- K8Sb2Te in Immm, #71: HSE06 calculated electronic band gap 1.2 eV
- Sr3Sc2(SeO3)6 in R-3c, #167: HSE06 calculated electronic band gap 5.5 eV
- TiFe2Pt8 in C2/m: HSE06 calculated electronic band gap 0.0 eV
- TlSbH2F8 in C2/m, #12: HSE06 calculated electronic band gap 5.5 eV
- CaHfCu2 in P4/mmm, #123: r2SCAN calculated electronic band gap 0.0 eV
- Ba3SbO6 in P2_1/c, #14: HSE06 calculated electronic band gap 0.3 eV
- Rb4Zn2SnGe in Amm2, #38: r2SCAN calculated electronic band gap 0.6 eV
- Sr2Al2Si in C2/m, #12: r2SCAN calculated electronic band gap 0.0 eV
- LiBrO3 in P2_1, #4: r²SCAN+rVV10 calculated electronic band gap 5.2 eV
- ZnCrSF5 in P1, #1: HSE06 calculated electronic band gap 2.6 eV
- DyCuIn in P-62m, #189: r2SCAN (remark: 4f levels left out) calculated electronic band gap 0.0 eV
- Sc2Pd2Sn in P4/mbm: r2SCAN calculated electronic band gap 0.0 eV
- C7H12Cl3CuNO in P-1, #2: HSE06 calculated electronic band gap 3.4 eV
- MnB2S4O16 in P2_1/c, #14: HSE06 calculated electronic band gap 6.8 eV
- Cs4H2IBr in P2/m, #10: HSE06 calculated electronic band gap 3.9 eV
- SrBiUO2 in I4mm: HSE06 calculated electronic band gap 0.0 eV
- CoPd2O6 in P-31m, #162: HSE06 calculated electronic band gap 2.5 eV
- C13H14N2O5S in P-1, #2: HSE06 calculated electronic band gap 3.4 eV
- ScZrAg4 in P4/mmm: r2SCAN calculated electronic band gap 0.0 eV
- BaRuTeO6 in P312, #149: GW (G0W0 from r²SCAN) calculated electronic band gap 1.8 eV
- CaCoP2O7 in P-1: GW (G0W0 from r²SCAN) calculated electronic band gap 5.0 eV
- BaYBr5 in C2/c, #15: r²SCAN+rVV10 calculated electronic band gap 3.9 eV
- SrPbTe2 in P4/mmm, #123: r²SCAN+rVV10 calculated electronic band gap 1.4 eV
- ScPtAs in P-62m, #189: HSE06 calculated electronic band gap 0.0 eV